Calculated properties

| Formula | Functional | Remark | Result |
|---|---|---|---|
| amorphous Sn39Ga37In24 oxide | r2SCAN+rVV10 | a learned potential made the glass | gravimetric density 6.326 g/cm3; tensile modulus 126.314 GPa; average cation coordination number 5.429; bond length averaged over all bonds 2.038 Å; formation energy per atom (E_form) -1.843 eV/atom |
| non-crystalline Hf₁₆.₅Y₁₀.₃Al₉.₉O₆₃.₃ | r2SCAN+rVV10 | a learned potential made the glass | specific mass 6.82 g/cm3 |
| amorphous Hf50Ta50 oxide | r2SCAN+rVV10 | a learned potential made the glass | specific mass 8.71 g/cm3 |
| non-crystalline As₂Te₃ | r2SCAN+rVV10 | a learned potential made the glass | specific mass 5.37 g/cm3 |
| amorphous Ge23Sb23Te54 | r2SCAN+rVV10 | a learned potential made the glass | specific mass 5.72 g/cm3 |
| SiTiO$_x$ glass (Si:Ti = 89:11) | r2SCAN+rVV10 | a learned potential made the glass | specific mass 2.39 g/cm3 |
| non-crystalline Hf₂₁.₂Nb₁₀.₄O₆₈.₄ | r2SCAN+rVV10 | a learned potential made the glass | specific mass 7.60 g/cm3 |
| non-crystalline Ga₃₃.₃Zn₃.₆Sn₃.₂O₅₉.₉ | r2SCAN+rVV10 | a learned potential made the glass | gravimetric density 5.390 g/cm3; tensile modulus 115.989 GPa; average cation coordination number 4.724; bond length averaged over all bonds 1.919 Å; formation energy per atom (E_form) -1.945 eV/atom |
| amorphous Zr67W33 | r²SCAN | a learned potential made the glass; some cells are partly ordered | specific mass 9.71 g/cm3 |
| amorphous molybdenum-titanium-tungsten-boron (54 at.% Mo, 10 at.% Ti, 6 at.% W and 30 at.% B) | r²SCAN | a learned potential made the glass | specific mass 8.98 g/cm3 |
| non-crystalline Ta₁₆Si₆Al₄.₇Ti₄.₇O₆₈.₆ | r2SCAN+rVV10 | a learned potential made the glass | gravimetric density 5.594 g/cm3; tensile modulus 90.186 GPa; average cation coordination number 5.059; bond length averaged over all bonds 1.876 Å; formation energy per atom (E_form) -3.059 eV/atom |
| non-crystalline Al₂₇.₇Mg₁₀.₃Na₆.₇O₅₅.₃ | r2SCAN+rVV10 | a learned potential made the glass | gravimetric density 2.815 g/cm3; tensile modulus 110.770 GPa; average cation coordination number 4.555; bond length averaged over all bonds 1.970 Å; formation energy per atom (E_form) -3.030 eV/atom |
| non-crystalline germanium-silicon-antimony-selenium (12 at.% Ge, 28 at.% Si, 14 at.% Sb and 46 at.% Se) | r2SCAN+rVV10 | a learned potential made the glass | gravimetric density 4.070 g/cm3; tensile modulus 27.585 GPa; average coordination number Z 2.950; bond length averaged over all bonds 2.432 Å; formation energy per atom (E_form) -0.186 eV/atom |
| amorphous Co67Hf20Nb13 | r²SCAN | a learned potential made the glass | gravimetric density 10.580 g/cm3; average coordination number Z 12.3; bond length averaged over all bonds 2.688 Å; formation energy per atom (E_form) -0.037 eV/atom |
| non-crystalline arsenic-tellurium-sulfur (14 at.% As, 54 at.% Te and 32 at.% S) | r2SCAN+rVV10 | a learned potential made the glass | gravimetric density 4.747 g/cm3; tensile modulus 18.985 GPa; average coordination number Z 2.283; bond length averaged over all bonds 2.569 Å; formation energy per atom (E_form) 0.074 eV/atom |
| non-crystalline Si₂₀.₁La₉.₇Al₆.₁O₆₄ | a learned potential | - | specific mass 3.548 g/cm3; atom density 68.843 atoms/nm³; average cation coordination number 4.844 |
| amorphous Zr77Al23 oxide | r2SCAN+rVV10 | a learned potential made the glass | gravimetric density 5.058 g/cm3; tensile modulus 150.385 GPa; average cation coordination number 6.072; bond length averaged over all bonds 2.078 Å; formation energy per atom (E_form) -3.565 eV/atom |
| non-crystalline Si₁₈.₂Al₁₃.₉Ti₃.₆O₆₄.₃ | a learned potential | - | specific mass 2.480 g/cm3; atom density 71.622 atoms/nm³; average cation coordination number 4.175 |
| amorphous Al51Hf26Si23 oxynitride with 30% N | r2SCAN+rVV10 | a learned potential made the glass | gravimetric density 5.085 g/cm3; tensile modulus 160.528 GPa; average cation coordination number 4.705; bond length averaged over all bonds 1.907 Å; formation energy per atom (E_form) -2.654 eV/atom |
| hafnium yttrium strontium oxynitride glass (Hf$_{0.8}$Y$_{0.12}$Sr$_{0.08}$O$_{1.697}$N$_{0.108}$) | r2SCAN+rVV10 | a learned potential made the glass | specific mass 8.44 g/cm3 |
| amorphous Al71Si22Hf7 oxynitride with 39% N | r2SCAN+rVV10 | a learned potential made the glass | gravimetric density 3.691 g/cm3; tensile modulus 173.188 GPa; average cation coordination number 4.396; bond length averaged over all bonds 1.836 Å; formation energy per atom (E_form) -2.395 eV/atom |
| amorphous iron-tantalum-hafnium-boron (77 at.% Fe, 6 at.% Ta, 5 at.% Hf and 12 at.% B) | r²SCAN | a learned potential made the glass | gravimetric density 8.929 g/cm3; average coordination number Z 12.385; bond length averaged over all bonds 2.575 Å; formation energy per atom (E_form) 0.040 eV/atom |
| non-crystalline Si₃₄.₃Ti₂.₂O₄₄.₄N₁₉ | a learned potential | - | specific mass 2.575 g/cm3; atom density 75.773 atoms/nm³; average cation coordination number 4.029 |
| amorphous tantalum-silicon (77 at.% Ta and 23 at.% Si) | r²SCAN | a learned potential made the glass | specific mass 14.0 g/cm3 |
| amorphous Hf52Si32La16 oxynitride with 20% N | r2SCAN+rVV10 | a learned potential made the glass | specific mass 6.85 g/cm3 |
| amorphous Sb12Ge7Se81 | r2SCAN+rVV10 | a learned potential made the glass | specific mass 4.51 g/cm3 |
| non-crystalline Si₃₂Ca₂O₆₆ | r2SCAN+rVV10 | a learned potential made the glass | specific mass 2.35 g/cm3 |
| amorphous iron-nickel-boron (75 at.% Fe, 5 at.% Ni and 20 at.% B) | r²SCAN | a learned potential made the glass | specific mass 7.41 g/cm3 |
| non-crystalline Ta₁₆Nb₁₂.₆O₇₁.₄ | r2SCAN+rVV10 | a learned potential made the glass | specific mass 5.86 g/cm3 |
| amorphous iron-titanium-boron (56 at.% Fe, 20 at.% Ti and 24 at.% B) | r²SCAN | a learned potential made the glass | specific mass 6.48 g/cm3 |
| non-crystalline Hf₂₃.₆Ta₄Al₃.₃Zr₂.₃O₆₆.₈ | r2SCAN+rVV10 | a learned potential made the glass | specific mass 8.54 g/cm3 |
| non-crystalline In₂₄Al₁₃Zn₃.₇O₅₉.₃ | r2SCAN+rVV10 | a learned potential made the glass | specific mass 5.69 g/cm3 |